Crystal	Symmetry	Theory	Remark	Formation enthalpy [eV atom⁻¹]
orthorhombic IrMn	Cmmm	GGA-PBEsol	not the ground state	0.14
cubic Co$_{12}$Ni$_8$B$_6$Sb$_3$	Fm-3m	GGA-PBE	-	-0.16